| Compound | Space group | Case | Method | Remark | Result |
|---|---|---|---|---|---|
| Bi3SbAs4Se4 | Cm | - | GAM | doubtful: it includes the strain energy of another functional's geometry | energy relative to the composition-weighted average of BiAsSe and SbAsSe in their C2/m forms 0.336 meV per atom |
| Fe3ZnAl4 | P4/mmm | neutral Al-on-Fe antisite (site 1 of 3), 32-atom cell | PBEsol+DMFT | - | largest local d moment surviving at long times in the paramagnet 1.118 Bohr magnetons; maximum equal-time d-shell moment 1.941 Bohr magnetons |
| RbTlS | C2/m | (110)-oriented surface, slab thickness = 8.4 Å | GGA-PBEsol | - | ionization energy 3.6 eV |
| ZrMn6AlSn5 | P-6m2 | - | SOGGA | - | N(E) within ~0.4 eV of E_F 0.617 states/eV per atom; spin polarization near E_F 6.55 %; maximum site-projected spin moment 2.189 Bohr magnetons |
| pyrite palladium dinitride | Pa-3 | (110)-oriented surface, slab thickness = 5.1 Å | LDA | doubtful: it includes the strain energy of another functional's geometry | surface energy per unit area 0.1 J/m² |
| Hf2ZrFe4Ge4 | C2/m | - | r²SCAN | - | cell parameter a 7.785 angstrom; cell parameter along the b axis 12.97 angstrom; lattice parameter c 3.904 angstrom |
| WTiMo2Se8 | Cm | S atom occupying a Se lattice site (S_Se) (site 4 of 8), 1/16 substitution | rVV10 | - | N(E) within ~0.4 eV of E_F 0.405 states/eV per atom |
| NiSn4 | P4/nbm | - | r²SCAN | doubtful: it relaxed to a cell whose proportions differ from the given one's by over 8% | mean atomic volume 24 Å³ per atom |
| Ti5S4 | I4/m | (110)-oriented surface, slab thickness = 13.2 Å | PBEsol+DMFT | - | largest local d moment surviving at long times in the paramagnet 0.266 Bohr magnetons; maximum equal-time d-shell moment 1.656 Bohr magnetons; quasiparticle mass enhancement 1/Z 1.252 |
| D019 Ti3In | P63/mmc | Pb substituting for In, 1 in 6 | MS-B86bl | doubtful: it includes the strain energy of another functional's geometry | substitution energy 0.2 eV |
| V6GeSb | Pm-3 | Si atom occupying a Ge lattice site (Si_Ge), 1/4 substitution | r²SCAN | - | N(E) within ~0.4 eV of E_F 1.062 states/eV per atom |
| alpha-copper indium selenide | - | Ni atom occupying a Cu lattice site (Ni_Cu), 25% Ni doping | MS1 | - | M_tot per cell 1.042 Bohr magnetons; maximum site-projected spin moment 0.919 Bohr magnetons |
| Bi2InSbTe6 | - | (010)-oriented film, thickness: approx. 10 Å, indexing: ordered cell, substitution: Sc for outermost Sb | r²SCAN | - | E_vac − E_F 4.0 eV |
| stannite-type Cu2ZnGeTe4 | - | Si atom occupying a Ge lattice site (Si_Ge), 1/4 substitution | GGA-PBEsol | - | substitution energy 0.0 eV |
| U2W | I4/mmm | (100)-oriented surface, slab thickness = 5.1 Å | r2SCAN+SOC | - | calculated energy band gap 0.0 eV |
| ordered Y2PTe0.25Se0.75 | Imm2 | - | PET-MAD-S 1.6 (machine-learned potential) | - | mean atomic volume 24 Å³ per atom |